Formula, Method, Breaking Ru-C bond distance at the TS [Å], "abs(ν_imag) at the TS, rigid slab [cm⁻¹]", "q_ads(TS), net Bader charge [e]", ZPE correction to the forward barrier [eV]
the reaction Ru(CH2C(CH)CH2)* → Ru* + CH2C(CH)CH2* on Ru(0001), rev-vdW-DF2, 2.71, 124, -0.60, -0.04